[ωB97M-V//ωB97X-D3(BJ)] gas-phase dissociative ionization e⁻ + PMe2(OiPr) → PMe(OiPr) + CH3⁺ + 2 e⁻ (remark: not checked against measurements): 0 K thermochemical limit for the reaction = 12.79 eV
[rev-vdW-DF2] an adlayer of MeCp on Al-terminated D023-ZrAl3(110), 1.47 nm² cell (remark: not checked against measurements): mean formation energy per adsorbate at 0.7 per nm², against CH4(g) and H2(g) = 5.29 eV, mean formation energy per adsorbate at 1.4 per nm², against CH4(g) and H2(g) = 5.30 eV, mean formation energy per adsorbate at 2.0 per nm², against CH4(g) and H2(g) = 5.31 eV, mean formation energy per adsorbate at 2.7 per nm², against CH4(g) and H2(g) = 5.43 eV, mean formation energy per adsorbate at 4.1 per nm², against CH4(g) and H2(g) = 5.77 eV, mean formation energy per adsorbate at 4.8 per nm², against CH4(g) and H2(g) = 6.18 eV
[r2SCAN on r2SCAN+rVV10 geometries] unsupported (001) nanosheet comprising 6 cationic layers of orthorhombic Pca21-ZrO2, polar axis c, 1×2 cell, with 2 × (OH⁻ added on the positive face and H⁺ added on the negative face), doped with 1 Al for Zr and 1 F for O per 53 Å² cell, dopants in the outermost cation layer at the polarization's positive face (remark: not checked against measurements; sensitive to the arrangement of H): change in vacuum-level offset upon doping (positive-polarization face minus negative-polarization face) = -0.09 eV
[r2SCAN with HSE06 band edges] rhombohedral LaAlO3 (R-3c), Li replacing Al, with the pure elements as reservoirs (remark: not checked against measurements): formation energy for EF in the middle of the band gap = 4.00 eV, stable charge state q at midgap EF = -2 e
[r2SCAN on r2SCAN+rVV10 geometries] clean Cu(111) surface, surface Cu atom (bonded to 9 Cu, and to Si of the adsorbate; level with the adsorbate-free surface's top heavy atom; Cu-Cu 2.49 to 2.54 Å, Cu-adsorbate Si 2.83 Å) beside intact adsorbed SiF2, coverage 1.14 per nm²: Bader atomic charge q(Cu) in the electronic ground state = 0.03 e, Bader charge on core-ionised Cu, counting the hole's positive charge = 0.52 e
[DFT-HSE06] Cl-for-O substitution in amorphous In-Ga oxide with 3 In to every 1 Ga (remark: a learned potential made the glass; not checked against measurements; a lower hop is often missed; one hop doesn't show how mobile it is): standard deviation over sites of the lowest single-hop barrier for Cl migration, charge +1 = 0.49 eV
[PBEsol on HSE06 geometries] diamond (C), Pd substitutional, charge 0, spin 1, about C3v symmetry, nucleus: C with 4 C at 1.51 to 1.56 Å and 1 Pd at 2.49 Å, 2.49 Å from the atom with the most spin, mean of 3 alike: isotropic ¹³C hyperfine coupling constant = -4.49 MHz, dipolar part of the ¹³C hyperfine interaction, (A∥ − A_iso)/2 = 0.40 MHz, local spin population from Voronoi analysis = 0.001 electrons
[DFT-PBEsol] GaSb (F-43m), in compression along [110], other stresses relaxed (remark: not checked against measurements): theoretical compressive strength at the first true-stress peak = 12.3 GPa, engineering compressive strain at the ideal compressive strength = 14 %